Simulation summary

interstitial F in non-crystalline In-Ga oxide of metal ratio In:Ga = 2:1, fluoride bridging three In atoms when the charge is -1, In–F bonds 2.21 Å, 2.22 Å and 2.65 Å long, E<sub>F</sub> at the conduction band bottom, F chemical potential taken from ½F<sub>2</sub> by HSE06 (remark: a learned potential made the glass; not checked against measurements; one site in one model; includes a lasting rearrangement of the glass) -> formation energy (charge -1) -3.15 eV
CH<sub>3</sub>C(CH<sub>3</sub>)CHC(CH<sub>3</sub>)CH<sub>3</sub>_ads on ruthenium (0001) by rev-vdW-DF2 (remark: this method missed its lab check; some starts fell apart, so it may be short-lived) -> formation energy (against CH4(g) and H2(g)) 3.79 eV